Relaxed structures from a DFT study of the As vacancy at the As core of the Lomer edge dislocation in GaAs (F-43m)

They can include metastable forms and reference structures, such as a clean host or a free molecule. Learned potentials proposed many of the starting structures, and made any amorphous part.

The defect in the dipole's cell (As279Ga280, charge -1), relaxed in r2SCAN:
559
Lattice="19.9079 -20.1493 -2.0116 19.9108 20.1493 1.9971 0 0 16.0337" pbc="T T T"
Ga 19.882 -17.995 -0.012
As 22.004 -16.568 -0.012
As 17.98 -16.515 -0.02
Ga 20.433 -12.252 -0.011
Ga 24.428 -12.282 -0.009
Ga 12.597 -12.059 -0.006
Ga 16.539 -12.142 -0.015
As 26.509 -10.881 -0.009
As 18.526 -10.753 -0.01
As 22.449 -10.812 -0.009
As 10.614 -10.699 -0.003
As 14.599 -10.726 -0.002
Ga 8.634 -6.683 -0.003
Ga 12.597 -6.682 -0.004
Ga 16.49 -6.579 -0.007
Ga 20.37 -6.474 -0.008
Ga 24.386 -6.456 -0.005
Ga 28.476 -6.363 -0.007
Ga 32.577 -6.364 -0.013
As 10.615 -5.366 -0.004
As 6.729 -5.229 -0.002
As 14.502 -5.229 -0.005
As 18.349 -5.048 -0.007
As 22.321 -5.024 -0.004
As 26.366 -4.959 0
As 34.686 -4.959 -0.013
As 30.526 -4.835 -0.009
Ga 9.398 -1.238 -0.004
Ga 11.834 -1.239 -0.003
Ga 5.547 -0.823 -0.001
Ga 15.684 -0.823 -0.006
Ga 1.53 -0.74 -0.001
Ga 19.703 -0.74 -0.002
Ga 23.75 -0.682 0.006
Ga 37.307 -0.687 -0.02
Ga 33.204 -0.571 0
Ga 27.898 -0.467 0.034
As 29.316 1.558 0.231
Ga 31.866 3.259 1.573
As 19.541 -19.406 1.993
Ga 18.247 -15.102 1.982
Ga 22.235 -15.142 1.99
As 20.299 -13.68 1.989
As 24.332 -13.739 1.993
As 16.436 -13.52 1.984
Ga 14.609 -9.365 1.989
Ga 18.526 -9.362 1.993
Ga 22.453 -9.363 1.994
Ga 26.501 -9.387 1.995
Ga 30.524 -9.395 1.992
Ga 10.612 -9.35 1.99
As 8.608 -8.027 2
As 12.618 -8.028 1.996
As 16.56 -7.954 1.995
As 20.467 -7.899 1.996
As 24.464 -7.922 1.996
As 28.512 -7.867 1.995
Ga 10.614 -4.033 2
Ga 6.844 -3.868 2.002
Ga 14.386 -3.866 1.998
Ga 18.162 -3.63 1.996
Ga 22.14 -3.589 1.999
Ga 26.244 -3.489 1.998
Ga 34.807 -3.49 1.988
Ga 30.526 -3.327 1.993
As 8.79 -2.514 2
As 12.439 -2.515 2.001
As 5.118 -2.219 2.003
As 16.112 -2.217 1.998
As 20.051 -2.151 1.999
As 24.067 -2.11 2.004
As 36.982 -2.11 1.982
As 28.24 -1.98 1.987
As 32.811 -1.981 1.998
Ga 8.17 1.909 2.002
Ga 13.061 1.91 1.999
Ga 4.024 2.099 2.003
Ga 17.208 2.1 1.998
Ga 21.26 2.155 2.001
Ga 25.276 2.221 2.019
Ga 35.777 2.22 1.966
As 10.616 3.107 2
As 6.223 3.466 2.001
As 15.008 3.466 1.999
As 19.136 3.582 2.001
As 23.161 3.634 2.01
As 26.901 3.984 2.029
As 34.152 3.982 1.956
Ga 8.599 7.722 2.001
Ga 12.634 7.722 1.999
Ga 16.713 7.867 1.998
Ga 20.709 7.897 2
Ga 24.601 8.007 2.004
Ga 28.542 8.09 1.996
As 10.617 9.246 2
As 14.632 9.269 1.998
As 18.692 9.337 1.998
As 22.614 9.396 1.999
As 26.541 9.423 1.992
Ga 24.652 13.571 1.997
Ga 16.757 13.692 1.998
Ga 20.772 13.674 1.997
As 18.822 15.125 1.994
As 22.792 15.101 1.996
Ga 29.189 3.269 2.41
As 31.736 1.561 3.753
Ga 30.307 5.159 3.805
Ga 12.535 -12.114 3.897
Ga 33.153 -0.466 3.95
As 32.314 6.622 3.894
Ga 19.935 -18.002 3.995
As 22.034 -16.566 3.996
As 18.058 -16.512 3.993
Ga 20.422 -12.254 3.992
Ga 24.422 -12.282 3.996
Ga 16.521 -12.148 3.985
As 26.505 -10.881 3.997
As 14.555 -10.766 3.953
As 18.512 -10.759 3.993
As 22.441 -10.814 3.996
As 10.606 -10.69 3.995
Ga 8.633 -6.686 4.004
Ga 12.594 -6.684 3.997
Ga 16.49 -6.577 3.994
Ga 20.369 -6.474 3.999
Ga 24.385 -6.456 3.999
Ga 28.473 -6.363 3.998
Ga 32.574 -6.363 3.992
As 10.613 -5.367 4.003
As 6.728 -5.231 4.005
As 14.499 -5.231 4
As 18.348 -5.047 3.999
As 22.319 -5.024 4.002
As 26.363 -4.959 3.998
As 34.684 -4.959 3.985
As 30.524 -4.835 3.994
Ga 9.396 -1.241 4.006
Ga 11.832 -1.241 4.005
Ga 5.546 -0.826 4.007
Ga 15.682 -0.823 4.002
Ga 1.53 -0.743 4.004
Ga 19.7 -0.741 4.002
Ga 23.744 -0.686 4.005
Ga 37.302 -0.682 3.98
Ga 27.849 -0.569 3.984
As 7.745 0.526 4.007
As 13.482 0.527 4.004
As 3.669 0.691 4.008
As 17.56 0.694 4.003
As 21.597 0.745 4.007
As 25.644 0.819 4.024
As 35.41 0.832 3.98
As 29.292 1.408 4.046
Ga 10.613 4.634 4.003
Ga 6.392 4.911 4.004
Ga 14.831 4.91 4.002
Ga 18.884 5.006 4.002
Ga 22.848 5.046 4.007
Ga 26.633 5.348 4.013
Ga 34.318 5.32 3.965
As 8.575 6.214 4.004
As 12.649 6.214 4.003
As 16.794 6.412 4.003
As 20.81 6.473 4.004
As 24.625 6.653 4.023
As 28.536 6.784 4.01
Ga 14.639 10.762 4.002
Ga 18.686 10.785 4.002
Ga 22.613 10.787 4.004
Ga 26.532 10.782 3.992
As 16.675 12.226 4
As 20.672 12.25 4.002
As 24.58 12.194 3.998
As 12.628 12.282 4.002
Ga 22.979 16.518 4
Ga 19.002 16.559 3.998
As 21.09 17.997 3.998
Ga 32.221 2.689 5.892
As 19.551 -19.406 5.999
Ga 18.282 -15.095 5.997
Ga 22.252 -15.141 6
As 20.322 -13.672 6.001
As 24.342 -13.735 6.002
As 16.464 -13.524 5.991
Ga 10.617 -9.351 6.003
Ga 14.59 -9.388 5.958
Ga 18.521 -9.365 5.996
Ga 22.451 -9.364 6
Ga 26.499 -9.387 6.001
Ga 30.523 -9.395 6
As 8.609 -8.03 6.006
As 12.618 -8.028 6.001
As 16.546 -7.97 5.982
As 20.463 -7.901 6.001
As 24.462 -7.923 6.002
As 28.51 -7.868 6
Ga 10.614 -4.038 6.01
Ga 6.843 -3.871 6.011
Ga 14.385 -3.87 6.005
Ga 18.159 -3.632 6.003
Ga 22.137 -3.59 6.006
Ga 26.235 -3.501 6.003
Ga 34.798 -3.475 5.97
Ga 30.527 -3.327 5.994
As 8.79 -2.519 6.009
As 12.438 -2.519 6.009
As 5.118 -2.221 6.012
As 16.109 -2.219 6.005
As 20.048 -2.152 6.006
As 24.065 -2.111 6.008
As 36.981 -2.106 5.984
As 28.233 -1.996 5.992
As 32.798 -1.953 5.951
Ga 8.178 1.909 6.01
Ga 13.05 1.909 6.008
Ga 4.045 2.098 6.01
Ga 17.181 2.098 6.008
Ga 21.195 2.145 6.012
Ga 25.144 2.217 6.024
Ga 35.898 2.22 5.982
As 10.613 3.108 6.008
As 6.234 3.467 6.009
As 14.992 3.467 6.008
As 19.097 3.584 6.009
As 23.069 3.636 6.015
As 26.779 3.94 6.011
As 34.254 3.938 5.971
As 30.497 4.288 6.04
Ga 8.595 7.722 6.008
Ga 12.631 7.721 6.007
Ga 16.708 7.867 6.007
Ga 20.701 7.898 6.009
Ga 24.586 8.015 6.028
Ga 28.526 8.132 6.005
As 10.613 9.246 6.008
As 14.628 9.269 6.006
As 18.686 9.338 6.007
As 22.602 9.403 6.015
As 26.516 9.444 6.003
Ga 24.65 13.57 6.001
Ga 16.756 13.693 6.003
Ga 20.77 13.674 6.006
As 18.82 15.125 6.001
As 22.791 15.101 6.003
Ga 28.798 2.66 6.092
As 31.766 1.35 7.933
Ga 19.945 -18.004 8.003
As 22.042 -16.565 8.005
As 18.069 -16.513 8.001
Ga 24.432 -12.279 8.006
Ga 20.44 -12.246 8.004
Ga 16.542 -12.147 7.995
Ga 12.634 -11.981 7.989
As 26.511 -10.877 8.007
As 18.529 -10.755 8.002
As 22.455 -10.806 8.007
As 10.615 -10.682 8.013
As 14.638 -10.681 7.998
Ga 8.633 -6.692 8.015
Ga 12.597 -6.692 8.011
Ga 16.481 -6.594 7.994
Ga 20.368 -6.474 8.004
Ga 24.382 -6.46 8.007
Ga 28.472 -6.367 8.004
Ga 32.578 -6.365 7.999
As 10.614 -5.375 8.013
As 6.731 -5.235 8.016
As 14.499 -5.235 8.009
As 18.34 -5.057 8.001
As 22.318 -5.024 8.009
As 26.361 -4.964 8.008
As 34.683 -4.952 7.979
As 30.525 -4.84 7.995
Ga 9.397 -1.242 8.012
Ga 11.832 -1.243 8.013
Ga 5.55 -0.826 8.015
Ga 15.678 -0.826 8.01
Ga 1.536 -0.746 8.012
Ga 19.692 -0.747 8.013
Ga 23.735 -0.695 8.016
Ga 37.312 -0.691 7.992
Ga 27.826 -0.627 8.017
Ga 33.211 -0.613 7.995
As 7.748 0.526 8.014
As 13.48 0.526 8.011
As 3.675 0.692 8.014
As 17.553 0.692 8.011
As 21.585 0.741 8.016
As 25.628 0.817 8.023
As 35.418 0.821 7.985
Ga 10.615 4.635 8.012
Ga 6.399 4.912 8.013
Ga 14.829 4.911 8.012
Ga 18.883 5.008 8.013
Ga 22.85 5.052 8.018
Ga 26.677 5.296 8.017
Ga 34.358 5.295 7.98
Ga 30.515 5.577 8.029
As 8.579 6.216 8.013
As 12.65 6.216 8.012
As 16.793 6.414 8.012
As 20.811 6.477 8.015
As 24.663 6.628 8.024
As 28.508 6.835 8.032
As 32.524 6.83 7.984
Ga 14.638 10.762 8.009
Ga 18.684 10.786 8.01
Ga 22.608 10.791 8.019
Ga 26.522 10.797 8.007
As 16.674 12.227 8.006
As 24.571 12.204 8.01
As 12.627 12.282 8.008
As 20.668 12.253 8.013
Ga 22.982 16.51 8.012
Ga 19.001 16.56 8.004
As 21.094 17.994 8.006
As 29.282 1.327 8.078
Ga 32.26 2.672 9.943
As 19.554 -19.407 10.007
Ga 18.291 -15.096 10.005
Ga 22.258 -15.141 10.01
As 20.33 -13.671 10.008
As 24.347 -13.735 10.01
As 16.477 -13.52 9.999
Ga 10.613 -9.351 10.024
Ga 14.619 -9.352 10.018
Ga 18.534 -9.357 10.004
Ga 22.46 -9.358 10.013
Ga 26.504 -9.384 10.012
Ga 30.526 -9.393 10.01
As 8.611 -8.028 10.026
As 12.621 -8.03 10.02
As 16.57 -7.945 10.013
As 20.474 -7.894 10.01
As 24.47 -7.915 10.018
As 28.514 -7.864 10.013
Ga 10.616 -4.038 10.016
Ga 6.847 -3.871 10.02
Ga 14.387 -3.872 10.015
Ga 18.155 -3.641 10.01
Ga 22.134 -3.594 10.016
Ga 26.226 -3.518 10.023
Ga 34.825 -3.518 9.996
Ga 30.526 -3.361 10.009
As 8.793 -2.518 10.017
As 12.44 -2.52 10.016
As 5.122 -2.221 10.019
As 16.11 -2.221 10.014
As 20.043 -2.159 10.015
As 24.062 -2.115 10.022
As 36.988 -2.114 9.997
As 28.226 -2.028 10.022
As 32.825 -2.028 9.996
Ga 8.181 1.909 10.018
Ga 13.05 1.909 10.015
Ga 4.051 2.097 10.018
Ga 17.181 2.097 10.015
Ga 21.195 2.145 10.019
Ga 25.137 2.203 10.029
Ga 35.915 2.205 9.99
As 10.616 3.108 10.017
As 6.239 3.468 10.018
As 14.992 3.467 10.016
As 19.098 3.584 10.017
As 23.071 3.635 10.022
As 26.773 3.932 10.029
As 34.278 3.933 9.99
As 30.526 4.262 10.011
Ga 8.6 7.724 10.018
Ga 12.633 7.723 10.017
Ga 16.709 7.869 10.016
Ga 20.702 7.902 10.019
Ga 24.599 8.001 10.029
Ga 28.507 8.168 10.034
As 10.616 9.249 10.017
As 14.629 9.271 10.015
As 18.687 9.34 10.016
As 22.612 9.394 10.021
As 26.503 9.468 10.027
Ga 24.66 13.556 10.028
Ga 16.755 13.696 10.004
Ga 20.772 13.675 10.016
As 18.822 15.127 10.009
As 22.799 15.092 10.019
Ga 28.791 2.672 10.075
As 31.769 1.326 11.94
Ga 19.944 -18.004 12.01
As 22.042 -16.565 12.014
As 18.071 -16.512 12.008
Ga 24.434 -12.28 12.016
Ga 20.441 -12.249 12.014
Ga 16.555 -12.134 11.996
Ga 12.614 -12.02 12.02
As 26.513 -10.878 12.016
As 22.455 -10.809 12.016
As 10.623 -10.691 12.031
As 14.624 -10.706 12.022
As 18.539 -10.746 12.007
Ga 8.637 -6.685 12.029
Ga 12.597 -6.685 12.023
Ga 16.492 -6.579 12.022
Ga 20.371 -6.474 12.018
Ga 24.389 -6.452 12.028
Ga 28.473 -6.365 12.02
Ga 32.579 -6.367 12.014
As 10.617 -5.367 12.023
As 6.731 -5.23 12.026
As 14.502 -5.231 12.021
As 18.35 -5.048 12.021
As 22.322 -5.022 12.023
As 26.369 -4.951 12.041
As 34.689 -4.964 12.01
As 30.525 -4.84 12.024
Ga 9.399 -1.242 12.02
Ga 11.834 -1.243 12.02
Ga 5.552 -0.826 12.023
Ga 15.681 -0.826 12.019
Ga 1.539 -0.746 12.021
Ga 19.694 -0.748 12.02
Ga 23.739 -0.692 12.027
Ga 37.316 -0.695 12.003
Ga 27.84 -0.615 12.023
Ga 33.225 -0.628 12.002
As 7.75 0.526 12.022
As 13.482 0.526 12.019
As 3.677 0.692 12.022
As 17.556 0.692 12.019
As 21.588 0.741 12.022
As 25.633 0.819 12.034
As 35.424 0.818 11.996
Ga 10.618 4.635 12.021
Ga 6.403 4.912 12.022
Ga 14.833 4.911 12.021
Ga 18.889 5.008 12.022
Ga 22.859 5.053 12.026
Ga 26.693 5.295 12.04
Ga 34.374 5.296 12.003
Ga 30.537 5.577 11.992
As 8.582 6.217 12.022
As 12.653 6.216 12.021
As 16.798 6.413 12.021
As 20.818 6.476 12.022
As 24.676 6.625 12.032
As 28.527 6.829 12.037
As 32.544 6.835 11.989
Ga 14.642 10.764 12.019
Ga 18.688 10.788 12.02
Ga 22.619 10.785 12.026
As 16.676 12.232 12.014
As 20.677 12.25 12.021
As 24.595 12.181 12.04
As 12.631 12.285 12.018
Ga 22.984 16.515 12.018
Ga 19.007 16.557 12.014
As 21.096 17.995 12.014
As 29.285 1.349 12.085
Ga 26.55 10.761 12.065
Ga 32.253 2.659 13.926
As 19.541 -19.404 14.015
Ga 18.293 -15.102 14.016
Ga 22.257 -15.143 14.02
As 20.331 -13.675 14.018
As 24.347 -13.737 14.02
As 16.514 -13.497 14
Ga 10.619 -9.35 14.036
Ga 14.608 -9.367 14.031
Ga 18.528 -9.362 14.019
Ga 22.455 -9.363 14.022
Ga 26.503 -9.387 14.022
Ga 30.526 -9.395 14.019
As 8.611 -8.029 14.03
As 12.622 -8.026 14.027
As 16.561 -7.955 14.026
As 20.469 -7.899 14.022
As 24.466 -7.923 14.026
As 28.513 -7.867 14.023
Ga 10.617 -4.033 14.027
Ga 6.846 -3.866 14.028
Ga 14.388 -3.868 14.025
Ga 18.163 -3.63 14.024
Ga 22.143 -3.588 14.028
Ga 26.253 -3.475 14.049
Ga 34.816 -3.502 14.016
Ga 30.525 -3.328 14.025
As 8.792 -2.514 14.026
As 12.441 -2.515 14.027
As 5.12 -2.217 14.028
As 16.113 -2.218 14.024
As 20.052 -2.15 14.027
As 24.07 -2.105 14.036
As 36.986 -2.111 14.01
As 32.819 -1.998 14.026
Ga 8.182 1.909 14.026
Ga 13.054 1.909 14.023
Ga 4.051 2.097 14.026
Ga 17.187 2.098 14.023
Ga 21.204 2.146 14.026
Ga 25.152 2.219 14.036
Ga 35.908 2.217 13.995
As 10.618 3.108 14.026
As 6.24 3.468 14.026
As 14.997 3.467 14.024
As 19.106 3.583 14.026
As 23.081 3.636 14.029
As 26.797 3.935 14.048
As 34.272 3.94 14.008
As 30.553 4.285 13.981
Ga 8.602 7.723 14.027
Ga 12.638 7.723 14.025
Ga 16.718 7.868 14.026
Ga 20.718 7.897 14.029
Ga 24.619 8.001 14.037
As 10.62 9.248 14.026
As 14.636 9.27 14.024
As 18.698 9.338 14.025
As 22.629 9.391 14.029
Ga 24.652 13.573 14.029
Ga 16.76 13.689 14.023
Ga 20.773 13.675 14.023
As 18.823 15.126 14.02
As 22.793 15.103 14.024
As 28.253 -1.953 14.068
Ga 28.83 2.686 14.127
Ga 28.605 8.036 14.126
As 26.585 9.383 14.071
As 7.746 0.528 16.031
As 13.485 0.528 16.028
As 3.67 0.693 16.031
As 17.562 0.693 16.027
As 21.6 0.745 16.031
As 25.642 0.832 16.039
As 35.409 0.819 15.994
As 31.759 1.402 15.967
Ga 10.62 4.635 16.031
Ga 6.402 4.91 16.032
Ga 14.841 4.911 16.029
Ga 18.906 5.007 16.032
Ga 22.893 5.047 16.04
Ga 34.418 5.346 16.006
As 8.583 6.215 16.031
As 12.657 6.215 16.029
As 16.808 6.411 16.029
As 20.842 6.47 16.033
As 24.704 6.629 16.038
As 32.513 6.782 16.013
Ga 14.642 10.762 16.028
Ga 18.688 10.785 16.029
Ga 22.615 10.788 16.029
Ga 26.532 10.784 16.034
As 16.678 12.226 16.027
As 24.581 12.196 16.029
As 12.63 12.281 16.03
As 20.674 12.25 16.027
Ga 22.981 16.519 16.028
Ga 19.005 16.559 16.024
As 21.093 17.999 16.025
Ga 26.733 5.32 16.053
As 28.736 6.621 16.126
Ga 30.742 5.157 16.216
